{"formula": "fluorinated monoclinic HfO2(-111) surface at a F coverage of 18.3 nm⁻²", "case": "reaction Hf* + F* + H2(g) → HfH* + HF(g) at a top Hf atom (originally bonded to already come out onto the surface, 6.3 Å from its site, and has 6 F), reconstructed surface, 1.31 nm² cell", "xc": "HSE06-D3(BJ)//r2SCAN+rVV10", "remark": "not checked against measurements; the surface has many rebuilt forms, and lower ones may exist; the surface is metastable, as it has a lower form", "reaction energy of the ligand's uptake [eV]": 2.09}
{"formula": "amorphous Al2O3 with 7.2 F per nm²", "case": "reaction Al* + F* + H2(g) → AlH* + HF(g) at a top Al atom (originally bonded to 2 O and 2 F), 1.11 nm² cell", "xc": "r2SCAN+rVV10", "remark": "not checked against measurements; one patch of a glass that a learned potential made; the surface is metastable, as it has a lower form", "reaction energy of the ligand's uptake [eV]": 1.81}
{"formula": "bare (10-10) surface of wurtzite ZnO", "case": "reaction ZnCl2* + CH3CN(g) → ZnCl2(CH3CN)* at a top Zn atom (originally bonded to 3 O), surface area of 1.34 nm² per cell", "xc": "ωB97M-V//r2SCAN+rVV10", "remark": "not checked against measurements; a state may be metastable", "reaction energy of the ligand's uptake [eV]": -0.75}
{"formula": "fluorinated monoclinic ZrO2(-111) surface at a F coverage of 18.0 nm⁻²", "case": "reaction Zr* + F* + HBr(g) → ZrBr* + HF(g) at a top Zr atom (originally bonded to already come out onto the surface, 6.4 Å from its site, and has 6 F), reconstructed surface, 1.33 nm² cell", "xc": "RPBE//r2SCAN+rVV10", "remark": "not checked against measurements; a state may be metastable; the surface has many rebuilt forms, and lower ones may exist; the surface is metastable, as it has a lower form", "reaction energy of the ligand's uptake [eV]": 0.35}
{"formula": "α-AlF3(01-12) with one added AlF3 unit", "case": "reaction AlH* + F* + H2(g) → AlH2* + HF(g) at the added Al atom (originally bonded to 5 F), 1.92 nm² cell", "xc": "HSE06-D3(BJ)//r2SCAN+rVV10", "remark": "not checked against measurements; a state may be metastable", "reaction energy of the ligand's uptake [eV]": 2.07}
{"formula": "bare rutile TiO2(110)", "case": "reaction Ti(CF3COO)2* + CF3COOH(g) → Ti(CF3COO)3* + H* (on O) at a top Ti atom (originally bonded to 5 O), 1.15 nm² cell", "xc": "ωB97M-V//r2SCAN+rVV10", "remark": "not checked against measurements; a state may be metastable; sensitive to the slab's thickness", "reaction energy of the ligand's uptake [eV]": -0.72}
{"formula": "β-ZrF4(100) + 1 ZrF4 unit", "case": "reaction Zr(acac)* + F* + Hacac(g) → Zr(acac)2* + HF(g) at the added Zr atom (originally bonded to 6 F), surface area of 1.54 nm² per cell", "xc": "HSE06-D3(BJ)//r2SCAN+rVV10", "remark": "not checked against measurements", "reaction energy of the ligand's uptake [eV]": -0.61}
{"formula": "clean m-ZrO2(-111)", "case": "reaction Zr(hfac)* + Hhfac(g) → Zr(hfac)2* + H* (on O) at a top Zr atom (originally bonded to 6 O), surface area of 1.33 nm² per cell", "xc": "HSE06-D3(BJ)//r2SCAN+rVV10", "remark": "not checked against measurements; a state may be metastable", "reaction energy of the ligand's uptake [eV]": -2.24}
{"formula": "a-ZrF4", "case": "reaction ZrCl3* + F* + SiCl4(g) → ZrCl4* + SiFCl3(g) at a top Zr atom (originally bonded to 6 F), surface area of 1.39 nm² per cell", "xc": "r2SCAN+rVV10", "remark": "not checked against measurements; a state may be metastable; one site of one small amorphous model", "reaction energy of the ligand's uptake [eV]": 0.13}
{"formula": "fivefold site of ScF3(100)", "case": "reaction Sc(NMe2)* + F* + HNMe2(g) → Sc(NMe2)2* + HF(g) at a top Sc atom (originally bonded to 5 F), surface area of 1.62 nm² per cell", "xc": "HSE06-D3(BJ)//r2SCAN+rVV10", "remark": "not checked against measurements; a state may be metastable", "reaction energy of the ligand's uptake [eV]": 1.55}
{"formula": "bare MgO(100)", "case": "reaction Mg* + H(Me2amd)(g) → Mg(Me2amd)* + H* (on O) (Me2amd = N,N'-dimethylacetamidinate) at a top Mg atom (originally bonded to 5 O), 1.41 nm² cell", "xc": "r2SCAN+rVV10", "remark": "not checked against measurements; a state may be metastable", "reaction energy of the ligand's uptake [eV]": -0.93}
{"formula": "CuCl2(001)", "case": "reaction Cu* + NH3(g) → Cu(NH3)* at a top Cu atom (originally bonded to 4 Cl), surface area of 1.67 nm² per cell", "xc": "HSE06-D3(BJ)//r2SCAN+rVV10", "remark": "not checked against measurements; a lower magnetic state may exist", "reaction energy of the ligand's uptake [eV]": -0.09}
{"formula": "LaF3(0001)", "case": "reaction La* + DME(g) → La(DME)* (DME = 1,2-dimethoxyethane) at a top La atom (originally bonded to 9 F), surface area of 1.33 nm² per cell", "xc": "r2SCAN+rVV10", "remark": "not checked against measurements", "reaction energy of the ligand's uptake [eV]": -1.22}
{"formula": "NiCl2(10-14)", "case": "reaction Ni(CF3COO)* + Cl* + CF3COOH(g) → Ni(CF3COO)2* + HCl(g) at a top Ni atom (originally bonded to 5 Cl), surface area of 1.44 nm² per cell", "xc": "HSE06-D3(BJ)//r2SCAN+rVV10", "remark": "not checked against measurements", "reaction energy of the ligand's uptake [eV]": 0.39}
{"formula": "HfF4(100)", "case": "reaction Hf* + F* + CH3SH(g) → Hf(SCH3)* + HF(g) at a top Hf atom (originally bonded to 6 F), surface area of 1.52 nm² per cell", "xc": "ωB97M-V//r2SCAN+rVV10", "remark": "not checked against measurements", "reaction energy of the ligand's uptake [eV]": 0.63}
{"formula": "CuCl(110)", "case": "reaction Cu* + Cl* + NH3(g) → Cu(NH2)* + HCl(g) at a top Cu atom (originally bonded to 3 Cl), surface area of 1.60 nm² per cell", "xc": "HSE06-D3(BJ)//r2SCAN+rVV10", "remark": "not checked against measurements; the whole slab distorted, so it may not be the real surface", "reaction energy of the ligand's uptake [eV]": 0.97}
{"formula": "Ga2O3(010) (β phase, bare surface)", "case": "reaction GaCl3* + CO(g) → GaCl3(CO)* at a top Ga atom (originally bonded to 3 O), surface area of 1.37 nm² per cell", "xc": "ωB97M-V//r2SCAN+rVV10", "remark": "not checked against measurements; a state may be metastable; the surface is metastable, as it has a lower form", "reaction energy of the ligand's uptake [eV]": 0.81}
{"formula": "MgCl2(10-14)", "case": "reaction Mg* + PMe3(g) → Mg(PMe3)* at a top Mg atom (originally bonded to 5 Cl), surface area of 1.56 nm² per cell", "xc": "HSE06-D3(BJ)//r2SCAN+rVV10", "remark": "not checked against measurements", "reaction energy of the ligand's uptake [eV]": -1.22}